We ran DFT (r2SCAN) on AgIrF5 (C2/c) and found that its density is 6.26 g cm⁻³.
When FeTiIrO6 (P-31c) is calculated with r2SCAN+U, the formation energy from the elements is -1.84 eV/atom.
When Ni4PdSe8 (C2/m) is calculated with DFT (r2SCAN), the Re εr at 633 nm wavelength is -7.5 and the imaginary part of the relative permittivity at 633 nm is 17.
We ran DFT (r2SCAN) on CaAgIn3 (P21/m) and found that its mean Bader basin volume V_Bader of Ca is 16.0 Å³, its mean Bader basin volume V_Bader of Ag is 23.5 Å³ and its mean Bader basin volume V_Bader of In is 28.3 Å³.
We ran DFT (r2SCAN) on V3NiRh4 (Pmma) and found that its principal component of the electric field gradient at the nickel site is -3.38 ×10²¹ V/m², its EFG asymmetry parameter η at the Ni site is 0.56, its Ni quadrupolar coupling constant CQ (absolute value) is 13.2 MHz and its highest nuclear quadrupole resonance frequency of nickel is 6.96 MHz.
When Li4FeWTe2O12 (P1) is calculated with r2SCAN+U, the me* (DOS) is 1.6 mₑ, the effective DOS Nc (T = 300 K) is 5.1e+19 cm⁻³, the energy difference from the first conduction band to the next with the same spin is 0.18 eV, the hole effective mass is 5.7 mₑ, the hole DOS effective mass is 5.7 mₑ and the effective density of states in the valence band at 300 K is 3.5e+20 cm⁻³.
When CsLiFeCl4 (P-1) is calculated with hybrid DFT (HSE06), the calculated bandgap energy is 3.94 eV.
When Pd8AuIn2 (C2/m) is calculated with DFT (r2SCAN), the lightness (L*) is 81, the a* is 1, the b* value is 4 and the C* value in CIELAB color space is 5.
We ran DFT (r2SCAN) on Sr2RhPt3Sn4 (P-4m2) and found that its imaginary dielectric function ε2 (interband only) at 0.5 eV is 43, its imaginary dielectric function ε2 (interband only) at 0.75 eV is 47, its imaginary dielectric function ε2 (interband only) at 1 eV is 39, its imaginary dielectric function ε2 (interband only) at 1.25 eV is 29, its imaginary dielectric function ε2 (interband only) at 1.5 eV is 22 and its imaginary dielectric function ε2 (interband only) at 2 eV is 12.
When Sc4Pt3 (R-3m) is calculated with DFT (r2SCAN), the reflectivity for light of wavelength 450 nm is 27 %, the reflectivity for light of wavelength 550 nm is 48 %, the reflectivity for light of wavelength 633 nm is 58 % and the reflectivity for light of wavelength 650 nm is 59 %.
We ran DFT (r2SCAN) on Ba4Ga3Sn (Pmm2) and found that its density of states at the Fermi energy including spin-orbit interaction is 0.62 per eV per atom.
We ran r2SCAN+rVV10 on Sr2P2Se6 (P21/c) and found that its Pugh ratio (K/G) is 2.04, its compressional wave velocity is 3.52 km s⁻¹, its shear-wave speed cs is 1.92 km s⁻¹, its average sound velocity is 2.14 km s⁻¹, its ΘD is 213 K and its minimum lattice thermal conductivity κ_min is 0.46 W/(m·K).
We ran r2SCAN shifted to the HSE06 gap + SOC on Bi3NbO7 (P-1) and found that its energy at which direct absorption first reaches 1 per micrometre is 3.49 eV, its calculated absorption edge offset above Eg is 0.24 eV, its energy at which direct absorption first reaches 10 per micrometre is 3.81 eV, its α_direct at λ = 589 nm is 0.00 per μm and its photovoltaic efficiency limit of a 0.5 μm film from direct optical transitions is 1.3 %.
We ran r2SCAN shifted to the HSE06 gap on Tl2Cu2Zr3S8 (C2/m) and found that its principal refractive index at 589 nm (10° from a) is 3.10, its refractive index for 589 nm light polarised parallel to the b-axis is 3.23 and its refractive index (589 nm, 35° from c) is 3.47.
When Ba8SrCa3W4O24 (P-1) is calculated with DFT (r2SCAN), the density is 6.68 g cm⁻³.
When SrSc2Se4 (Cmcm) is calculated with r2SCAN+rVV10, the E above hull is 29 meV per atom, the crystal binding energy relative to isolated atoms is 5.12 eV/atom and the density is 4.78 g cm⁻³.